DFT results

Compound & Space group & Case & Theory & Remark & Result \\
\hline
reaction TiBr4(g) + 1/2 Si2Cl6(g) + 7/2 H2(g) → TiSi(s) + 4 HBr(g) + 3 HCl(g) & - & - & r²SCAN+rVV10//rev-vdW-DF2 & this method missed its lab check, putting depositions too far uphill & electronic energy of reaction 5.79 eV; reaction free energy at 200 °C with each gas at 1 bar 4.33 eV; reaction free energy at 300 °C with each gas at 1 bar 4.04 eV; reaction free energy at 400 °C with each gas at 1 bar 3.76 eV \\
amorphous InGaZnO4 & - & O atom (bonded to 1 In, 2 Ga and 1 Zn; 3.76 Å from the defect) at an O vacancy (charge 0; the missing O was bonded to 1 In, 1 Ga and 1 Zn; nearest metals In at 1.8 Å, Zn at 1.9 Å, Ga at 2.3 Å, In at 2.9 Å and In at 3.5 Å) & r2SCAN meta-GGA & such values missed their lab check; a learned potential made the glass & C_Q (e²qQ/h) of ¹⁷O -3.24 MHz; electric-field-gradient (EFG) asymmetry η 0.32 \\
bare Cu(111) surface & - & band of the antisymmetric Hf-Cl stretch of Cl bonded to Hf (2 modes per cell) at the reacting site after the step HfCl4 → HfCl3* + Cl*, A_cell = 0.9 nm² & r²SCAN+rVV10 & such values missed their lab check in r2SCAN+rVV10; the product may have lower forms & intensity-weighted average harmonic wavenumber 366 1/cm \\
formation of the CF3⁺/C2F3⁻ ion pair in electron collisions with free C3F6 molecules & - & parent molecule: hexafluoropropene & r²SCAN-D4//ωB97X-D3(BJ) & not checked against measurements & reaction threshold energy from thermochemistry at 0 K 11.39 eV \\
surface reaction CH2CHCHCH2* + O* ⟶ CH2CHCHCH* + OH* on the Ru(10-11) slab & - & - & r²SCAN+rVV10//rev-vdW-DF2 & the same calculation in rev-vdW-DF2 missed its lab check & barrier height from the separately adsorbed reactants 1.45 eV \\
a-TiO2 (4.1 OH/nm²) & - & reaction Ru(tmm)(CO)3 → Ru(tmm)(CO)2* + CO (Ru(tmm)(CO)3 = tricarbonyl(trimethylenemethane)ruthenium) at a full inhibitor layer of aniline (bound by aniline + OH* → C6H6N* + H2O; 2.7 per nm²), 1.46 nm² surface unit cell, gas-phase pressure of 10 Pa & transition-state theory on rev-vdW-DF2//r²SCAN+rVV10 & not checked against measurements; from a constrained structure, not a true saddle; one patch of a glass that a learned potential made; with estimated vibrations & log10(net TOF / s⁻¹) at 150 °C, without competing reactions -12.8; log10(net TOF / s⁻¹) at 250 °C, without competing reactions -10.5; log10(net TOF / s⁻¹) at 350 °C, without competing reactions -9.0 \\
an isolated pair of neutral Si and Ta atoms & - & lowest electronic state found, spin-unrestricted & scalar-relativistic r²SCAN & spin-contaminated, so the true ground state's may differ & net unpaired electron count at an internuclear distance of 2 Å 1 \\
Pca2₁ HfO2 & - & (001) thin film under -1% biaxial strain & r²SCAN+rVV10 & - & mean Bader charge on Hf atoms 2.73 e; mean Bader charge on O atoms -1.36 e \\
alpha-quartz SiO2 & P3221 & Sc on Si's site, charge 0, spin 1/2, about C1 symmetry, nucleus: O with 1 Si at 1.59 Å and 1 Sc at 1.91 Å, 2.94 Å from the atom with the most spin & DD-PBE0 on HSE06 geometries & HSE06, which gave the structure, may spread the hole too far & isotropic ¹⁷O HFCC -7.78 MHz; ¹⁷O anisotropic HFCC A_aniso (A∥ = A_iso + 2A_aniso) -5.37 MHz; Voronoi spin population of the atom 0.029 electrons \\
the gas-phase dissociative ionization e⁻ + Hf(NH2)(NMe2) → Hf(NH2)⁺ + NMe2 + 2 e⁻ & - & - & ωB97M-V//ωB97X-D3(BJ) & not checked against measurements; spin-contaminated & reaction threshold energy from thermochemistry at 0 K 10.13 eV \\
Ir(111) clean surface & - & reaction TiCl3* → TiCl2* + Cl* (further dissociation; following TiCl4 → TiCl3* + Cl*; the grafted Ti is bonded to three Ir of the surface), lateral cell area of 1.02 nm² & rev-vdW-DF2//r²SCAN+rVV10 & not checked against measurements & net energy change on reaction, ΔE 0.26 eV; best-site reaction energy to the product, among the sites sampled 0.21 eV \\
the gas-phase reaction InH2(OEt) → InH3 + MeCHO & - & - & transition-state theory on ωB97M-V//PBE0-D3(BJ) & not checked against measurements & log10[k∞(200 °C)/s⁻¹] 1.0; log10[k∞(300 °C)/s⁻¹] 3.1; log10[k∞(400 °C)/s⁻¹] 4.6 \\
PCl⁺ formation from gas-phase PCl2 (e⁻ + PCl2 → PCl⁺ + Cl + 2e⁻) & - & - & PBE0-D3(BJ)//ωB97X-D3(BJ) & not checked against measurements & reaction threshold energy from thermochemistry at 0 K 12.64 eV \\
diamond cubic Si & Fd-3m, cubic & nearest-neighbor In_Si–In_Si pair, charge -1, spin 1/2, about D3d symmetry, nucleus: Si with 4 Si at 2.34 to 2.36 Å, 7.55 Å from the atom with the most spin, mean of 6 alike & PBEsol on HSE06 geometries & the isotropic part lacks core polarization & ²⁹Si a_iso -3.63 MHz; anisotropic ²⁹Si hyperfine constant b (A∥ = a + 2b) -1.34 MHz \\
gas-phase abstraction from BCl3 by CH3 to form BCl2 and CH3Cl & - & - & PW6B95-D3(BJ)//ωB97X-D3(BJ) & - & H(products) − H(reactants) at 298 K 139.2 kJ/mol \\
amorphous In-Zn oxide (In:Zn = 2:1) & - & Zn atom (bonded to 5 O; 2.59 Å from the defect) at interstitial H (charge -1; as a hydroxyl; nearest metals Zn at 2.5 Å, Zn at 2.6 Å, In at 2.6 Å, In at 2.6 Å and In at 2.8 Å) & r2SCAN meta-GGA & such values missed their lab check; a learned potential made the glass; it may ionize in a larger cell; metals trap two of the electrons, and in HSE06 such forms are almost never as stable as charge +1; includes a lasting rearrangement of the glass & ⁶⁷Zn quadrupolar coupling constant C_Q -3.1 MHz; electric-field-gradient (EFG) asymmetry η 0.11 \\